Computed values

La6CBi3 (P21/c) / r²SCAN+rVV10 / La 5d electron count per atom (filled states) 2.0 / La 4f electron count per atom (filled states) 0.2 / barycentre of the filled part of the La 4f band referenced to the Fermi energy -1.51 eV / C 2p electron count per atom (filled states) 3.1 / barycentre of the filled part of the C 2p band referenced to the Fermi energy -1.93 eV / Bi 6s electron count per atom (filled states) 1.6